Q: What does HSE06 give for Mn2TiS4 (No. 8)?
A: The theoretical direct band gap is 0.66 eV.

Q: What does r2SCAN give for Mn5PdPt6 (No. 71)?
A: The average QTAIM atomic volume of Mn is 10.2 Å3, the average QTAIM atomic volume of Pd is 15.1 Å3 and the average QTAIM atomic volume of Pt is 18.6 Å3.